DFT results

DFT-r2SCAN run on TiMoGe in Pnma, no. 62, (210) face finished: surface energy = 1.92 J m-2
r2SCAN (on a learned potential's structures, which DFT didn't relax again where its forces were small, with any size correction from that potential's own relaxations) run on monticellite (CaMgSiO4) in Pnma finished: Em (H_i, 3D) = 0.387 eV
evGW0 from r2SCAN run on Ag2MgSiS4 in Pc, no. 7 finished: evGW0 direct band gap = 3.78 eV
DFT-HSE06 run on TlPt2S3 in P-3m1 finished: computed Eg^dir = 1.35 eV, bandgap calculated with spin–orbit coupling (SOC) = 1.14 eV
r2SCANh run on ordered AgGa0.0625Al0.9375Se0.5S1.5 in P1, no. 1 finished: average volume per atom = 22.0 A^3/atom
DFT-r2SCAN run on Rb16Hg7CrF32 in P4/mmm, (010) surface finished: surface energy = 0.23 J m-2
r2SCAN+rVV10 run on BaNbO2N in P4/mmm, no. 123 finished: average volume per atom = 13.8 A^3/atom
DFT-r2SCAN run on Hf15VO32 in P1, no. 1 finished: shear modulus G = 98 GPa, tensile modulus = 255 GPa